Simulation summary

- AgGaSn [I4mm], -1% biaxial strain in the (001) plane: LDA (remark: doubtful) average band velocity magnitude at EF 10.69 10⁵ m/s
- alpha-gallium, +1% (100) biaxial strain: LAK average band velocity magnitude at EF 8.443 10⁵ m/s
- AuBiO₂ [P4mm]: PBE+U+D3 average band velocity magnitude at EF 2.266 10⁵ m/s
- L12 LuAl₃: PBEsol (remark: doubtful) average band velocity magnitude at EF 7.076 10⁵ m/s
- gallium(II) telluride [Pm3̄m]: r2SCAN average band velocity magnitude at EF 8.563 10⁵ m/s
- hcp Ir [P63/mmc]: WC (remark: doubtful) average band velocity magnitude at EF 5.275 10⁵ m/s
- hexagonal close-packed cadmium metal, +2% (0001) biaxial strain: r2SCAN (remark: doubtful) average band velocity magnitude at EF 12.53 10⁵ m/s, strain energy 5.708 meV per atom
- Ta₂CuAl [Pmmm]: r2SCAN (remark: doubtful) average band velocity magnitude at EF 4.076 10⁵ m/s
- trinickel silicide [Pm3̄m]: r2SCAN average band velocity magnitude at EF 1.706 10⁵ m/s, shear modulus (VRH average) 117.2 GPa, E_VRH 301.9 GPa, elastic constant C11 346.7 GPa, elastic constant C12 181.9 GPa, elastic constant C44 148.5 GPa; vs measured: Young's modulus 139.3 GPa
- trisilver phosphide [Pmm2]: PBEsol (remark: doubtful) average band velocity magnitude at EF 7.479 10⁵ m/s
- antimony [Pm3̄m]: LDA+SOC average band velocity magnitude at EF 15.47 10⁵ m/s
- β-CuPd, +2% equibiaxial strain in (001), other strain components zero: revPBE average band velocity magnitude at EF 3.682 10⁵ m/s, strain energy 7.574 meV per atom